| Compound | Symmetry | Theory | Static dielectric constant κ |
|---|---|---|---|
| Nb7LaO19 | P321, trigonal | r²SCAN | 72.6 |
| GaSr3P3 | Cmce, orthorhombic | r2SCAN and r2SCAN+rVV10 | 16.1 |